Calculated properties

| Crystal | Symmetry | System | Functional | Remark | Result |
|---|---|---|---|---|---|
| GaP | - | Rh on the Ga site | DD-RSH-CAM | a charge may not be stable | highest stable charge q 2 e |
| BiSbTe3 | P2/m | Si on Sb's site, an ordered alloy | HSE06 hybrid DFT | this method missed its lab check | highest stable charge q 1 e; lower limit of the stable charge states -1 e |